First-principles data

Q: What does DFT (r2SCAN) give for FePtSb₆(100) (C2/m, monoclinic) (no spin)?
A: The E_surf is 0.88 J/m2.

Q: What does DFT (r2SCAN) give for the (010) surface of AlGe2AsO8 (Immm)?
A: The E_surf is 1.09 J/m2.

Task: estimate the r2SCAN+rVV10 result for Au₂Sb₂TeSe(011̄) (P1̄, triclinic).
Answer: E_surf 0.48 J/m2

Q: What does DFT (r2SCAN) give for Cs₂LiBiO₃(010) (Pnma, orthorhombic)?
A: The E_surf is 0.23 J/m2.